Calculated properties

* Sc5MgRu4 (P4/mmm): r²SCAN lightness in the CIE L*a*b* color space 73, a* -2, b* (CIELAB color) 4, CIELAB chroma C* 4
* SrPbSn2Br8 (P2/m): r2SCAN+rVV10 calculated direct band gap 2.69 eV, calculated E_gap with SO coupling 2.23 eV
* CoNiGa2 (P4/mmm): r²SCAN total magnetic moment per atom 0.3 μ_B/atom
* SrSn2Bi (P4/mmm): r2SCAN+rVV10 bare Drude plasma energy 7.01 eV, minimum unscreened plasma energy over polarizations 6.38 eV, lowest plasmon energy 12.50 eV, −ε1/ε2 at 633 nm 1.3, solar absorptivity of the opaque material 20 %, visible light transmission (VLT) through a 10 nm film 22 %